| Crystal | Symmetry | System | Functional | Remark | Result |
|---|---|---|---|---|---|
| monoclinic zirconia | - | diffusion of oxygen-site sulfur via oxygen vacancies, q=0 | CCSD(T) embedded in RPA+ | In HSE06, in the smaller cell, the end of a hop relaxed to below the form that HSE06's barrier counts from, so that barrier may be too low by about 0.1 eV; this method missed its lab check | [0 1 0] migration barrier 2.59 eV |
| tetragonal strontium titanate | - | interstitial beryllium diffusion, q=+2 | hybrid DFT (HSE06) | - | E_m (3D) 1.30 eV |
| GaN | - | Zn migration by the interstitial mechanism, wurtzite, charge +2 | hybrid DFT (HSE06) | this method missed its lab check | migration barrier in the (0 0 1) plane 1.14 eV |
| ordered ZnSe0.25S0.75 | P-43m | zinc vacancy (V_Zn) diffusion, ion charge: 2, path: the easiest | HSE06 on a learned potential's paths | - | migration energy 1.08 eV |
| zincblende boron arsenide | - | interstitial zinc diffusion, q=0 | hybrid DFT (HSE06) | In r2SCAN a form with the displaced host atom further from the guest, or the host further rearranged, lies up to 0.3 eV below the lowest compact form; this method missed its lab check | E_m (3D) 0.73 eV |
| bixbyite indium oxide | - | interstitial potassium diffusion, q=+1 | hybrid DFT (HSE06) | this method missed its lab check | E_m (3D) 1.90 eV |
| hexagonal lanthanum oxide | - | diffusion of lanthanum-site iron via lanthanum vacancies, q=-3, unpaired electrons: 5 | DFT (r2SCAN) | - | migration barrier in the (0 0 1) plane 1.49 eV; highest saddle-point energy for solute jumps 1.36 eV; upper limit of the migration energy for three-dimensional diffusion 2.04 eV |
| bixbyite yttrium oxide | - | interstitial chlorine diffusion, q=+1 | RPA+ on r²SCAN's orbitals | this method missed its lab check | E_m (3D) 1.77 eV |
| anatase titanium dioxide | - | interstitial palladium diffusion, q=+2 | hybrid DFT (HSE06) | - | E_m (3D) 1.43 eV |
| β-gallium oxide | - | diffusion of oxygen-site fluorine via oxygen vacancies, q=+3 | RPA+ on r²SCAN's orbitals | The guest and the vacancy have formal charges of one sign, so they may repel, and be kept together only by the definition; this method missed its lab check | [0 1 0] migration barrier 1.34 eV |
| LaAlO3 | R-3c | Si migration by the interstitial mechanism, rhombohedral, charge 0 | hybrid DFT (HSE06) | r2SCAN's barrier changed by -0.34 eV from the smaller supercell to the larger, so it may not be converged in the cell's size | E_m (3D) 1.20 eV |
| diamond-cubic carbon | - | interstitial sulfur diffusion, q=0 | CCSD(T) embedded in RPA+ | HSE06's own value at that k-point differs by 0.47 eV from that with the cell's usual sampling, so the defect's levels disperse or its state differs | E_m (3D) 3.79 eV |
| Ti7Sr2O16 | R-3 | strontium vacancy (V_Sr) diffusion, ion charge: 2, path: the easiest | r²SCAN on a learned potential's paths | - | migration energy 1.28 eV |
| RbCl | - | Cl migration by the vacancy mechanism, rock-salt, charge +1 | DFT (r2SCAN) | - | migration energy for a single jump over the shortest distance (4.68 Å) 0.63 eV |
| zincblende zinc sulfide | - | interstitial phosphorus diffusion, q=-1 | DFT (r2SCAN) | this method missed its lab check | E_m (3D) 0.83 eV |
| rocksalt magnesium oxide | - | interstitial nitrogen diffusion, q=-1 | hybrid DFT (HSE06) | - | E_m (3D) 1.42 eV |
| rocksalt calcium selenide | Fm-3m | interstitial selenium diffusion, path: the easiest | r²SCAN+rVV10 on a learned potential's paths | - | migration energy 0.19 eV |
| Rh5Ge7 | I4mm | interstitial germanium diffusion, path: the easiest | r²SCAN on a learned potential's paths | - | migration energy 0.35 eV |
| diamond-cubic silicon | - | diffusion of silicon-site arsenic via silicon vacancies, q=0, unpaired electrons: 1 | hybrid DFT (HSE06) | this method missed its lab check | E_m (3D) 1.21 eV |
| bulk 2H-tungsten diselenide | - | diffusion of selenium-site nitrogen via selenium vacancies, q=-1 | DFT (r2SCAN) | - | migration barrier in the (0 0 1) plane 2.75 eV; highest saddle-point energy for solute jumps 2.75 eV |
| monoclinic hafnium oxide | - | diffusion of hafnium-site silicon via hafnium vacancies, q=-4 | DFT (r2SCAN) | - | [1 -1 -1] migration barrier 4.83 eV; highest saddle-point energy for solute jumps 4.11 eV; upper limit of the migration energy for three-dimensional diffusion 5.05 eV |
| HfZrO4 | - | N migration by the interstitial mechanism, ordered ferroelectric, charge +3 | CCSD(T) embedded in RPA+ | this method missed its lab check | [1 -1 0] migration barrier 1.19 eV |
| AuMgCa | Pnma | interstitial gold diffusion, path: the easiest | r²SCAN on a learned potential's paths | - | migration energy 0.39 eV |
| SnO2 | P42/mnm | Ga migration by the vacancy mechanism, rutile, on Sn's site, paired with a vacancy of Sn, charge -5 | DFT (r2SCAN) | r2SCAN's barrier changed by -0.32 eV from the smaller supercell to the larger, so it may not be converged in the cell's size; The guest and the vacancy have formal charges of one sign, so they may repel, and be kept together only by the definition | [0 0 1] migration barrier 2.01 eV; highest saddle-point energy for solute jumps 1.87 eV; upper limit of the migration energy for three-dimensional diffusion 2.07 eV |